Calculated properties

formula & symmetry & method & remark & piezoelectric charge constant (d14) [pC/N] \\
\hline
MgTiIrGa & F-43m, No. 216 & r2SCAN meta-GGA & signs depend on the cell's orientation & -5.1 \\